DFT results

HSE run on Sb4Se3Te3 (C2/m, no. 12), sheet, 1 layer finished: ionization potential = 5.42 eV